DFT results

When an In atom (bonded to 6 O at 2.11 to 2.48 Å) in amorphous In₂O₃ (defect-free, melt-quenched sample 2) is calculated with DFT (r2SCAN) (remark: such values missed their lab check, which had only other elements; a learned potential made the glass), the quadrupole coupling C_Q of ¹¹⁵In is 267 MHz and the field-gradient asymmetry η is 0.37.
We ran HSE06 on r²SCAN geometries on an O atom (bonded to 1 Ga and 2 Zn; 3.58 Å from the defect) at an O vacancy (charge 0; the missing O was bonded to 1 In and 3 Zn; nearest metals Zn at 1.5 Å, Zn at 1.7 Å, In at 1.9 Å, Zn at 2.5 Å and Zn at 3.6 Å) in a-In–Ga–Zn–O with cation ratio In:Ga:Zn = 1:1:4 (remark: such values missed their lab check; a learned potential made the glass; the sign means little, as η is near 1) and found that its quadrupole coupling C_Q of ¹⁷O is -4.87 MHz.
When the reaction Si-N + H2O → Si-OH + H-N of one molecule with one Si-N bond in hydrogenated silicon-rich silicon nitride (SRN, a-SiN:H, H atomic fraction 13%) represented by Si₅₂N₅₆H₁₆ (at one 1.81 Å bond picked for a low product, with the attacked Si bonded to 1 H, 2 N and 1 Si, and the leaving N to 3 Si at angles of 107° and 133° to the bond) is calculated with transition-state theory on r²SCAN+rVV10 (remark: not checked against measurements; the glass is a bond-switching model; may be several orders of magnitude too high; includes a lasting rearrangement of the glass; no tunnelling or back reaction), the log10 of the rate per bond in s⁻¹ (in equilibrium with the gas at 1 bar, 25 °C) is -4.7.
When a complex of H in an interstitial position and an Al substitutional on Si (Hᵢ–Al(Si)) in β-Si₃N₄ (charge 0, C1 symmetry, local vibrational mode: the highest of 5, mainly a stretch of N-H) is calculated with HSE06 at r²SCAN's lattice (remark: rough, as the stretch pulls hard on its neighbours), the harmonic wavenumber is 2778 cm-1.